Compound	Method	Remark	Result
YPt₂ (110)/Cu₃NbS₄ (110) stack	r²SCAN+rVV10	-	shortest film–substrate distance 2.35 Å
Sb(0001) on YVO4(100) (zircon structure)	r²SCAN+rVV10 with HSE06 band edges	-	n-type Schottky barrier height 0.29 eV
PtSTe on PtSe2	r²SCAN+rVV10 with HSE06 band edges	this method failed a lab check: barrier for holes	valence band offset ΔEv (positive if lower in PtSTe) -0.655 eV
InSe/MoSeTe vdW heterojunction	r²SCAN+rVV10 with HSE06 band edges	-	conduction band offset ΔEc (positive if lower in MoSeTe) -0.618 eV
SrSe (100)/rhombohedral Ga₂O₃ (10-11) stack	r²SCAN+rVV10	-	interfacial work of separation 1.37 J/m2; shortest film–substrate distance 2.34 Å; interfacial dipole -1.79 eV
RuSb on Ge(110)	r2SCAN meta-GGA	-	interfacial energy σ 0.44 J/m2
amorphous Al0.6Be0.4O1.3 on 4H-SiC	dielectric-dependent PBE0	a learned potential made the glass	calculated band gap of the dielectric 7.649 eV
ZrC (100)/Y₂MoO₆ (110) stack	r²SCAN+rVV10	this method failed a lab check: work of separation	interfacial work of separation 1.23 J/m2
ScPt on c-BN (001)	r2SCAN meta-GGA	-	interfacial energy σ 2.97 J/m2
ZnAl₂O₄ (100) covered by TiAl (110)	r²SCAN+rVV10 with HSE06 band edges	this method failed a lab check: a barrier's change between two metals on one substrate	n-type Schottky barrier height 2.28 eV; p-type Schottky barrier height 3.76 eV
Zn₀.₆₂₅Cd₀.₃₇₅Se₀.₅Te₀.₅/MgTe₀.₆₂₅S₀.₃₇₅ heterojunction (substrate: GaSb(001))	HSE06 + spin-orbit coupling	-	conduction band offset ΔEc (positive if lower in Zn₀.₆₂₅Cd₀.₃₇₅Se₀.₅Te₀.₅) 0.791 eV; valence band offset ΔEv (positive if lower in MgTe0.625S0.375) 0.461 eV; calculated band gap of Zn₀.₆₂₅Cd₀.₃₇₅Se₀.₅Te₀.₅ 1.516 eV; calculated band gap of MgTe0.625S0.375 2.769 eV
NdHg (100)/TeO₂ (100) stack	r²SCAN+rVV10	-	shortest film–substrate distance 2.20 Å; interfacial dipole -0.05 eV